formula & space group & system & functional & result \\
\hline
PtZrTiS6 & - & sheet & PBEsol & hole eff. mass (directional harmonic avg.) 0.417 mₑ \\
InAlO3 & Cm & - & LDA & computed band gap 2.05 eV \\